crystal, symmetry, theory, mass density [g/cc], formation energy with respect to competing phases [meV/atom], cohesive energy [eV per atom], electronic density of states at the Fermi level N(E_F) [per eV per atom]
TiRhAs, Pnma, r2SCAN meta-GGA, 8.36, 53, 5.29, 0.14
VTe2, P-6m2, r²SCAN+rVV10, 6.52, 138, 3.72, 0.19